Calculated properties

Compound	Symmetry	System	Method	Remark	Electronic density of states near the Fermi level (within about 0.2 eV) [states/eV per atom]
Sn4Ni3	No. 12	(001) surface, 5.0 Å thin film	PBEsol	-	0.714
PbGe	P3m1	(11-20) surface, 3.9 Å film	AM05	-	0.461
Pt2GeSi	No. 31	(100) surface, 3.6 Å thin film	LDA	-	0.494
InPbTe2	-	(110) film, about 13 Å thick ({100} on the underlying cubic axes), with Ge for the outermost Pb	PBE	doubtful	0.373